According to r2SCAN+U, LiMoSiO₄ (Pnma, no. 62) has a magnetic moment of 0.0 μB/atom.

According to r2SCAN+rVV10, SrB2O3(OH)2 (P21) has a magnetic moment of 0.0 μB/atom.

According to r²SCAN, Nb₉O₁₄ (P4mm, no. 99) has a magnetic moment of 0.0 μB/atom.

At the r2SCAN+rVV10 level, SiSeF₈ (P3, no. 143) shows a magnetic moment of 0.0 μB/atom.

According to r2SCAN+U, GaTiO₃ (P2₁/m, no. 11) has a magnetic moment of 0.0 μB/atom.

At the r²SCAN level, YCu₄In (P6₃mc, no. 186) shows a magnetic moment of 0.0 μB/atom.

At the r2SCAN+rVV10 level, L10 TaIr shows a magnetic moment of 0.0 μB/atom.

According to r²SCAN, Ti₄MnIn₂Ga (Pmmm, no. 47) has a magnetic moment of 0.0 μB/atom.

At the SCAN level, Hf3AlN (Cmcm) shows a magnetic moment of 0.0 μB/atom.

At the r²SCAN level, Tl₂Ge₂S₅ (C2/c, no. 15) shows a magnetic moment of 0.0 μB/atom.

At the r²SCAN level, La₂HfO₄ (P6₃/mmc, no. 194) (remark: the magnetic order is undecided) shows a magnetic moment of 0.1 μB/atom.

According to r²SCAN, NaScGaZr₂N₅ (R3m, no. 160) has a magnetic moment of 0.0 μB/atom.